Calculated properties

According to r2SCAN+rVV10, the reaction In-O + H2 → In-H + H-O of one molecule with one In-O bond in a-In2O3 (at one 2.24 Å bond picked as typical, with the attacked In bonded to 6 O, and the leaving O to 4 In at angles of 97°, 99° and 111° to the bond) (remark: this method missed its lab check on reaction energies; a learned potential made the glass; other bonds change too; the search is unsure in glasses with a metal; reducing the cations instead may be far more favourable) has a free energy of reaction (each gas at 1 bar, 25 °C) of 1.38 eV, a free energy of reaction (each gas at 1 bar, 400 °C) of 1.87 eV and a free energy of reaction (each gas at 1 bar, 900 °C) of 2.52 eV.
At the r2SCAN+rVV10 level, the reaction Si-O + CH3OH → Si-OCH3 + H-O of one molecule with one Si-O bond in amorphous SiOCN with 11% H (modelled as Si40O40N18C10H14) (at one 1.63 Å bond picked for a low transition state, with the attacked Si bonded to 4 O, and the leaving O to 2 Si at an angle of 156° to the bond) (remark: this method missed its lab check on reaction energies; the glass is a bond-switching model) shows a free energy of reaction (each gas at 1 bar, 25 °C) of -0.27 eV, a free energy of reaction (each gas at 1 bar, 400 °C) of 0.43 eV and a free energy of reaction (each gas at 1 bar, 900 °C) of 1.30 eV.
At the r2SCAN+rVV10 level, the reaction Ge-Ge + HF → Ge-F + H-Ge of one molecule with one Ge-Ge bond in amorphous GeSe (at one 2.53 Å bond picked as typical, with the attacked Ge bonded to 2 Se and 2 Ge, and the leaving Ge to 2 Se and 2 Ge at angles of 95°, 108° and 139° to the bond) (remark: this method missed its lab check on reaction energies; a learned potential made the glass; other bonds change too) shows a free energy of reaction (each gas at 1 bar, 25 °C) of 0.64 eV, a free energy of reaction (each gas at 1 bar, 400 °C) of 1.15 eV and a free energy of reaction (each gas at 1 bar, 900 °C) of 1.80 eV.
According to r2SCAN+rVV10, the reaction Al-O + NH3 → Al-NH2 + H-O of one molecule with one Al-O bond in a-Al3O3N (at one 1.77 Å bond picked as typical, with the attacked Al bonded to 3 O and 1 N, and the leaving O to 3 Al at angles of 112° and 114° to the bond) (remark: this method missed its lab check on reaction energies; a learned potential made the glass; other bonds change too; the search is unsure in glasses with a metal; the attacked bond doesn't fully break) has a free energy of reaction (each gas at 1 bar, 25 °C) of 2.77 eV, a free energy of reaction (each gas at 1 bar, 400 °C) of 3.43 eV and a free energy of reaction (each gas at 1 bar, 900 °C) of 4.27 eV.
According to r2SCAN+rVV10, the reaction Te-O + NH3 → Te-NH2 + H-O of one molecule with one Te-O bond in a-TeO2 (at one 1.99 Å bond picked as typical, with the attacked Te bonded to 4 O, and the leaving O to 2 Te at an angle of 126° to the bond) (remark: this method missed its lab check on reaction energies; a learned potential made the glass; other bonds change too) has a free energy of reaction (each gas at 1 bar, 25 °C) of 1.45 eV, a free energy of reaction (each gas at 1 bar, 400 °C) of 2.10 eV and a free energy of reaction (each gas at 1 bar, 900 °C) of 2.91 eV.